When a substrate-free ZrO2 film 6 cation layers thick, cut parallel to the (111) plane of the monoclinic P21/c crystal (clean film with 2 Gd on the Zr sublattice and 1 O vacancy per cell (A = 49 Å²), Gd in the center layers) is calculated with r2SCAN+rVV10 (remark: not checked against measurements), the effective coordination number averaged over Gd sites is 6.35, the mean Gd bond distance is 2.292 Å, the average atoms-in-molecules (AIM) charge on gadolinium is 2.11 e, the Gd–Gd nearest-neighbour separation is 3.61 Å, the distance from the O vacancy to the nearest Gd atom is 1.95 Å and the mean Δ(bond vector) far from dopants is 0.06 Å.
We ran hybrid DFT (HSE06) on a Si dangling bond (backed by two Si and one O) with added CH3 near the interface of SiO2 on Si0.75Ge0.25(001) strained to Si (at a depth of 0.8 Å in the Si0.75Ge0.25 from interface 2) (remark: one site in one model; its depth differs with its charge) and found that its net magnetic moment (spin only) in charge state 0 is 0.00 μ_B.
We ran r2SCAN-D4/SMD//B3LYP-D4 on the two-HF aqueous cleavage of the Si-N bond in the SiO_xN_y model cluster Si(OSiH3)3-NHSiH3 (associative mechanism, 3 additional explicit waters, preformed etchant complex at 1 mol/L) (remark: this method missed its lab check) and found that its G_rel of the reactant complex (RC) at 25 °C, with the infinitely separated reactants set to zero is 28.2 kJ mol⁻¹, its Gibbs energy of activation Δ‡G for TS1 measured from the isolated reactants (formation of the Si-F bond, 25 °C) is 48.0 kJ mol⁻¹, its Gibbs free energy of the intermediate (adduct) relative to the separated reactants at 25 °C is 2.6 kJ mol⁻¹, its ΔG_TS2 relative to the free reactants (Si-N breaking, T = 25 °C) is 19.8 kJ mol⁻¹ and its relative Gibbs energy of the post-reaction complex (25 °C, separated reactants as zero) is -44.4 kJ mol⁻¹.
When the In–O bond-breaking reaction with two HF in aqueous etching of In2O3, modeled by the In(OH)2(H2O)-OIn(OH)2(H2O) cluster (pathway with the new ligand coordinating to the metal first, 3 additional explicit waters, preformed etchant complex at 1 mol/L) is calculated with r2SCAN-D4/SMD//B3LYP-D4 (remark: this method missed its lab check; includes the metal's uptake of water; the metal may hold too few waters; forms with a further bridge, which can be much lower, were left out), the G_rel of the reactant complex (RC) at 25 °C, with the infinitely separated reactants set to zero is -108.9 kJ mol⁻¹, the Gibbs energy of activation Δ‡G for TS1 measured from the isolated reactants (formation of the In-F bond, 25 °C) is -90.0 kJ mol⁻¹, the free energy of intermediate 1 (bond not yet cleaved, new ligand other than water bound to the metal) at 25 °C with respect to the separated reactants is -124.1 kJ mol⁻¹, the Gibbs energy of the In–F bond-forming transition state (TS2) at 25 °C measured from the reactants at infinite separation is -90.8 kJ mol⁻¹, the ΔG of the second intermediate vs. separated reactants (bond intact, new ligand other than H2O on the metal, 25 °C) is -132.9 kJ mol⁻¹ and the relative Gibbs energy of TS3 (In-O scission, 25 °C, separated reactants = 0) is -93.4 kJ mol⁻¹.
When the reaction H(g) + H* → H2(g) (abstraction by a radical) at a surface N atom on InN(000-1) surface with hydrogen adatoms (H coverage of 3/4 monolayer, surface supercell of 1.30 nm²) is calculated with transition-state theory on rev-vdW-DF2//r2SCAN+rVV10 (remark: r2SCAN+rVV10 missed its lab check on barriers; a lower path may exist), the log10[k(400 °C)/s⁻¹], starting from the adsorbed state is 11.9.
We ran PBEsol with a finer k-mesh on r2SCAN+rVV10 geometries on a shorted capacitor of polar (Pca21) HfO2 (001) between W(110) electrodes (8 cation planes thick, bcc W strained to fit the film, abrupt single-domain model, polarization counted from cubic fluorite, with 1/2 H added for each outermost cation at its top interface) (remark: not checked against measurements) and found that its energy of the up-polarized state relative to the down-polarized state is -0.12 J/m2.
When a Pd adatom on Au(111) is calculated with r2SCAN+rVV10, the shortest distance to an Au atom at the transition state of the lowest-barrier hop is 2.58 Å, the height h at the TS of the most favorable hop, above the top atom of the clean surface is 1.87 Å, the Bader charge in the transition state (TS) of the easiest hop is 0.07 e and the abs(ms) of the adatom from Hirshfeld partitioning, saddle point of the lowest-barrier hop is 0.00 μ_B.
We ran DFT (r2SCAN) on Y replacing Ru in tetragonal Al3Ru2 (I4/mmm) and found that its q_Bader(Y) is 1.24 e, its Y magnetic moment is 0 μ_B, its Ω_rel is 16.0 Å3, its closest Y-Ru contact is 2.72 Å and its closest Y-Al contact is 2.79 Å.
We ran DFT (r2SCAN) on an O atom (bonded to 4 In; 3.79 Å from the defect) at interstitial H (charge +1; as a hydroxyl; nearest metals In at 2.6 Å, In at 2.7 Å, In at 2.8 Å, In at 2.9 Å and In at 3.0 Å) in amorphous In-Zn oxide (In:Zn = 5:1) (remark: not checked against measurements; a learned potential made the glass; without the cell's charged background, about 0.2 eV higher per unit of positive charge; with the core hole its sign may differ) and found that its O 1s binding energy shift in the initial-state approximation, relative to the O mean in the pristine film is 0.24 eV and its ΔEB(O 1s, initial state) with respect to the same site in the defect-free cell is 0.06 eV.
When Si–P bond cleavage of the Si(OH)3–PH2 cluster (P-doped Si model) by HF2⁻ in water (1 M etchant, 3 more waters treated explicitly, associative channel, distinct from the lowest-lying path found) is calculated with r2SCAN-D4/SMD//B3LYP-D4 (remark: this method missed its lab check), the ΔG‡(25 °C, largest rise from reactants or any earlier minimum) is 47.0 kJ mol⁻¹.
We ran PBEsol ΔSCF on r2SCAN+rVV10 geometries on a surface Al atom (bonded to 5 O; 1.4 Å below the adsorbate-free surface's top heavy atom; one of 2 alike) beside reacted MoCl5 (turned into Cl5HMoO (with OH from the slab, with no bond to the surface)) on hydroxylated α-Al2O3(0001) (15.3 bridging OH/nm²) (surface concentration Γ = 0.73 nm⁻²) (remark: its lab check passed, but had no case like this; other products may be lower) and found that its Al 2p3/2 BE shift from the substrate signal is 0.42 eV.
We ran r2SCAN on HSE06 geometries on Cu at an interstitial site neighboring C replacing O in m-hafnium oxide (charge 0, spin 1/2, on the O site with 4 Hf at a mean 2.20 Å, about C1 symmetry, nucleus: O with 4 Hf at 2.11 to 2.27 Å, 2.73 Å from the atom with the most spin) (remark: in a test radical the isotropic part was over 25% off the all-electron value) and found that its ¹⁷O isotropic hyperfine coupling constant is -9.38 MHz and its ¹⁷O dipolar hyperfine coupling T (A∥ = a_iso + 2T) is -3.08 MHz.
We ran r2SCAN+rVV10 on the reaction N-AlEt2* + NH3 + NH3 → N-AlEt(NH2)* + C2H6 + NH3 (co-reactant's ligand exchange; following N-H* + AlEt3 → N-AlEt2* + C2H6; the grafted Al is bonded to one N and two NH2 of the surface) on β-Si3N4(0001) with 6.0 NH2 and 6.0 NH per nm² (1.50 nm² cell) and found that its position of the slab's highest filled level on the vacuum scale prior to the reaction step is -4.68 eV, its energy of the slab's lowest unoccupied state relative to the vacuum level before reaction is -0.77 eV and its μz(TS) − μz(initial surface) per cell with z pointing out of the surface is 0.33 e Å.
We ran DFT (r2SCAN) on an In atom (bonded to 6 O; 3.61 Å from the defect) at an O vacancy holding one H (charge -1; as H on metal; the missing O was bonded to 1 In and 2 Zn; nearest metals Zn at 1.9 Å, Zn at 2.0 Å, In at 2.4 Å, In at 2.7 Å and Zn at 2.8 Å) in In-Ga-Zn oxide (amorphous, 5:1:6 metal atomic ratio) (remark: such values missed their lab check, which had only other elements; a learned potential made the glass; metals trap two of the electrons, and in HSE06 such forms are almost never as stable as charge +1) and found that its ¹¹⁵In NQCC (C_Q) is -85 MHz and its electric-field-gradient (EFG) asymmetry η is 0.42.
When the surface step HCOOH* → HCO* + OH* on Rh (111) precovered by 1.9 (Cp) per nm² (1.57 nm² of surface per periodic cell) is calculated with r2SCAN+rVV10//rev-vdW-DF2 (remark: the same calculation in rev-vdW-DF2 missed its lab check on clean surfaces' barriers; the slab's lower magnetic state isn't used), the reverse reaction barrier with respect to separately adsorbed products is 0.53 eV.
When Ru replacing Ga in gallium phosphide (charge -1, spin 1, about C3v symmetry, nucleus: Ga with 4 P at 2.37 to 2.38 Å, 3.73 Å from the atom with the most spin, mean of 3 alike) is calculated with PBEsol on HSE06 geometries (remark: the ground state is unsure; the isotropic part lacks core polarization), the A_iso(⁶⁹Ga) is -8.76 MHz and the axial hyperfine coupling constant b of ⁶⁹Ga (with A∥ = a + 2b) is -0.47 MHz.
When a Ga monovacancy neighboring Si replacing As in gallium arsenide (most favourable atomic arrangement for each defect charge) is calculated with DFT (r2SCAN), the lowest of the three principal elastic dipole components, charge -2, Fermi level pinned to the VBM (positive = lattice dilation) is -14.1 eV, the intermediate principal double-force moment of the defect (elastic dipole, positive = expansive), charge -2, Fermi level at the top of the valence band is -2.7 eV and the largest elastic dipole eigenvalue at charge -2, Fermi energy at the valence-band maximum (positive if the lattice expands) is -2.7 eV.
We ran optB88-vdW on rev-vdW-DF2 geometries on an ordered monolayer of the phosphonic acid C12H27O3P (R-PO(OH)2 → RPO3H* + ½ H2, R = dodecyl) on Co(0001) (clean surface) (remark: this kind of calculation missed its lab check) and found that its molecular areal density of lowest energy per molecule (candidates 3.17, 3.81 and 4.76) is 4.76 molecules/nm².
We ran r2SCAN+rVV10 on initially clean Nb(110) after adsorption of 1.1 I atoms per nm² (simulation cell with a 0.92 nm² cross-section parallel to the surface) (remark: from a provisional projection) and found that its mean I-Nb ICOHP for added I bonded to 4 Nb is -1.62 eV and its ICOBI-derived mean bond order of I–Nb bonds formed by added I having 4 Nb in the first coordination shell is 0.29.
We ran hybrid DFT (HSE06) on a N monovacancy neighboring Hf replacing Al in aluminum nitride (spin magnetic moments of 1 and 0 μB in charge states -1 and -2, respectively) (remark: such barriers missed their lab check, and real ones can be far lower) and found that its classical activation energy for electron capture at charge -1, from the CC diagram is 0.01 eV and its nonradiative electron capture barrier in the Marcus approximation, charge state -1 before capture is 0.01 eV.
We ran rev-vdW-DF2//r2SCAN+rVV10 on the reaction AsH2C(CH3)3(g) → AsHC(CH3)3* + H* (dissociative adsorption) at the two atoms of one dimer (bare As and bare As) on pristine AlAs(001) c(4×4)β (middle dimer in its block, cell area 1.28 nm²) (remark: r2SCAN+rVV10 missed its lab check on barriers) and found that its Ea (relative to the adsorbed state) is 1.65 eV, its ΔETS with reactants at infinite separation as reference is 1.19 eV and its max(Ej − Ei) over all states i and later states j of the reaction path is 1.65 eV.
We ran PBEsol on HSE06 geometries on Ga on Zr's site next to Sc on Zr's site in monoclinic ZrO2 (P21/c) (charge -1, spin 1/2, about C1 symmetry, nucleus: Zr with 7 O at 2.05 to 2.29 Å, 4.75 Å from the atom with the most spin) (remark: this charge is never the stable one; the isotropic part lacks core polarization) and found that its ⁹¹Zr anisotropic hyperfine coupling constant b (A∥ = a + 2b) is -0.74 MHz.
We ran RPBE ΔSCF on r2SCAN+rVV10 geometries on a Cl atom (in Cl2MoO; bonded to Mo, and to Ti of the surface; Cl-Mo 2.44 Å, Cl-surface Ti 2.58 Å) of reacted MoOCl4 (split into Cl2Mo (on Si and Ti), O (on Si and Ti) and 2 × Cl (on Ti)) on bare (001) surface of C54-TiSi2 (surface concentration Γ = 0.64 nm⁻²) (remark: not checked against measurements; the thin slab distorts; the surface is metastable, as it has a lower form; other products may be lower) and found that its ΔBE(Cl 2p3/2) vs. Cl bonded to Mo in MoOCl4(g) (adsorbate-free surface work function Φ added) is -3.68 eV.
We ran PBE0-D3(BJ)//ωB97X-D3(BJ) on the gas-phase dissociation SbH2(NEt2) → SbH2 + NEt2 (remark: not checked against measurements) and found that its dissociation energy at 0 K is 1.88 eV.